Within MS-PBEl, La4Sb3O4 (C2) is found to have an electronic DOS in a window of about ±0.4 eV centered on the Fermi energy of 0.170 states/eV per atom.